DFT results

crystal & system & functional & shortest Si-Mo contact [Å] & silicon solute charge by Bader partitioning [e] & normal expansion relative to the clean grain boundary [Å] \\
\hline
Si impurity at the bcc Mo Σ9 (221)[1-10] symmetric tilt GB & substituting for Mo, 3.36 solute atoms per nm² & DFT (r2SCAN) & 2.40 & -0.56 & -0.14 \\